Crystal	Symmetry	Case	Method	Remark	Result
a-InGaZnO (In:Ga:Zn = 1:3:2)	-	O atom (bonded to 2 Ga and 1 Zn; 3.70 Å from the defect) at interstitial H (charge +1; as a hydroxyl; nearest metals Zn at 2.5 Å, In at 2.5 Å, Ga at 2.5 Å, Zn at 2.6 Å and In at 2.7 Å)	r²SCAN	such values missed their lab check; a learned potential made the glass	quadrupole coupling C_Q of ¹⁷O 5.27 MHz; field-gradient asymmetry η 0.47
the gas-phase dissociation BHBr → BH + Br	-	-	B2GP-PLYP-D3(BJ)//ωB97X-D3(BJ)	not checked against measurements	bond dissociation energy at 0 K 3.71 eV
CH3CH(CH2)CH3 ligand transfer from adsorbed Ti(CH3CH(CH2)CH3)Cl3 to the Al-terminated γ-TiAl(110) surface to leave adsorbed TiCl3	-	-	r2SCAN+rVV10//rev-vdW-DF2	the same calculation in rev-vdW-DF2 missed its lab check; the slab's lower magnetic state isn't used	activation barrier from the adsorbed reactant 0.67 eV
a-InGaZnO (In:Ga:Zn = 2:1:1)	-	Ga atom (bonded to 5 O; to 4 O without the defect; 3.90 Å from the defect) at an O vacancy (charge 0; the missing O was bonded to 2 In and 1 Ga; nearest metals Ga at 1.6 Å, In at 1.7 Å, In at 2.2 Å, Zn at 3.8 Å and In at 3.9 Å)	LAK on r2SCAN geometries	such values missed their lab check; a learned potential made the glass	quadrupole coupling C_Q of ⁷¹Ga 26.2 MHz
Si2ON2	Cmc21	interstitial P, in the growth that favours it most, with chemical potentials relative to the elements of 0 eV for P	r2SCAN with HSE06 band edges	a lower state may be missing; an unsure finite-size correction; not checked against measurements	formation energy with Fermi level at valence band top (charge +3) 0.08 eV; formation energy with Fermi level at valence band top (charge +2) 0.65 eV; formation energy with Fermi level at valence band top (charge -3) 19.67 eV
the gas-phase dissociative electron attachment e⁻ + SiF2Cl2 → SiF2Cl + Cl⁻	-	-	r2SCAN-D4//ωB97X-D3(BJ)	not checked against measurements	thermochemical threshold energy at 0 K 1.24 eV
gaseous CuCp(py)	-	name: (cyclopentadienyl)(pyridine)copper	binary-encounter-Bethe (BEB) theory on Hartree-Fock orbitals with an ωB97M-V threshold	not checked against measurements; its ionization threshold is unsure; Hartree-Fock's electronic state may differ from DFT's	total electron-impact ionization cross section at 8 eV 0.759 Å²; total electron-impact ionization cross section at 10 eV 1.81 Å²; total electron-impact ionization cross section at 12 eV 2.97 Å²; total electron-impact ionization cross section at 15 eV 5.25 Å²; total electron-impact ionization cross section at 20 eV 9.71 Å²; total electron-impact ionization cross section at 30 eV 17.1 Å²
HfO2:Si (Pca2₁, Si on 6.25% of cation sites)	-	(001) film at -1% biaxial strain, one quasi-random Hf30Si2O64 cell, uniform polarization reversal with oxygen crossing the cation planes, through Pbcm	r2SCAN+rVV10	this method missed its lab check; real films switch at far lower fields	intrinsic coercive field from the path's steepest slope (forward) 25.6 MV/cm; intrinsic coercive field from the path's steepest slope (backward) 22.2 MV/cm
bare (001) surface of C54-TiSi2	-	F atom (bonded to Si, and to Ti of the surface; one of 2 alike) of intact adsorbed SiF4, coverage 0.64 per nm²	r2SCAN ΔSCF on r2SCAN+rVV10 geometries	not checked against measurements; the thin slab distorts; the surface is metastable, as it has a lower form; a bond of the surface opens	core-level F 1s binding-energy shift (relative to F bonded to Si in gaseous SiF4, after adding the adsorbate-free surface's work function) -4.99 eV; initial-state part of the F 1s shift (relative to F bonded to Si in gaseous SiF4, after adding the adsorbate-free surface's work function) -1.24 eV; final-state (screening) part of the F 1s shift (relative to F bonded to Si in gaseous SiF4, after adding the adsorbate-free surface's work function) -3.75 eV
freestanding (111)-oriented cubic fluorite CeO2 (Fm-3m) film 4 cation layers thick	-	bare	one-shot HSE06 on r2SCAN+rVV10 orbitals and geometries	not checked against measurements	surface energy (mean of both faces) 0.81 J/m2; energy relative to the bulk cubic (fluorite, Fm-3m) phase 321.1 meV per cation
a-InGaZnO (In:Ga:Zn = 5:1:6)	-	Zn atom (bonded to 5 O; 3.16 Å from the defect) at interstitial H (charge -1; as H on metal; nearest metals Zn at 1.7 Å, In at 2.0 Å, In at 2.8 Å, In at 3.0 Å and Zn at 3.1 Å)	HSE06 on r2SCAN geometries	such values missed their lab check; a learned potential made the glass; usually not the lowest form at this charge	quadrupole coupling C_Q of ⁶⁷Zn -15.7 MHz
substitutional chlorine impurity (Cl_O) in amorphous InGaZnO4 prepared by melt quenching at 270 K/ps	-	mean over sites	HISS	a learned potential made the glass; not checked against measurements; the sites that gave a value needn't be typical	reaction energy of filling the O vacancy (negative if favourable) (from ½Cl2, charge 0 when empty and +1 when filled, Fermi level at the conduction band minimum) -1.71 eV; reaction energy of filling the O vacancy (negative if favourable) (from ½Cl2, charge +2 when empty and +1 when filled, Fermi level at the conduction band minimum) -2.51 eV
α-cristobalite SiO2(101) surface with a single-silanol density of 4.9 nm⁻²	-	reaction O-H* + Hf(MeCp)2Me(OMe) → O-Hf(MeCp)2Me* + MeOH (first ligand exchange), 1.63 nm² cell	transition-state theory on rev-vdW-DF2//r2SCAN+rVV10	r2SCAN+rVV10 missed its lab check on barriers	log10 of the rate constant of crossing the barrier in s⁻¹ (from the adsorbed state, 100 °C) 7.9; log10 of the rate constant of crossing the barrier in s⁻¹ (from the adsorbed state, 200 °C) 8.8; log10 of the rate constant of crossing the barrier in s⁻¹ (from the adsorbed state, 300 °C) 9.3; log10 of the rate constant of crossing the barrier in s⁻¹ (from the adsorbed state, 400 °C) 9.7
gas-phase reaction GeBr2 → GeBr + Br	-	-	CCSD(T)//PBE0-D3(BJ)	-	bond dissociation enthalpy at 298 K 327.3 kJ/mol
gaseous Ir(EtCp)2	-	name: bis(ethylcyclopentadienyl)iridium	ωB97X-D3(BJ)	-	shortest Ir-C distance (center to ligand) 2.179 Å; longest Ir-C distance (center to ligand) 2.437 Å; EtCp-Ir-EtCp angle 179 degrees
sapphire (alumina)	-	Sr_Al defect, charge -1, Sr relaxed off the site, no free-carrier scattering, 1e20 defects/cm³	HSE06 (partly with r2SCAN force constants) + T-matrix and Boltzmann transport	the same calculation in r2SCAN missed its lab check on dopants that give free carriers; the defect's scattering is probably a little low	mean phonon-defect scattering rate from the force-constant change alone (2 THz) 0.72 ns⁻¹; mean phonon-defect scattering rate from the force-constant change alone (3 THz) 3.8 ns⁻¹; mean phonon-defect scattering rate from the force-constant change alone (4 THz) 14 ns⁻¹; mean phonon-defect scattering rate from the force-constant change alone (6 THz) 150 ns⁻¹; mean phonon-defect scattering rate from the force-constant change alone (8 THz) 160 ns⁻¹; mean phonon-defect scattering rate from the force-constant change alone (12 THz) 220 ns⁻¹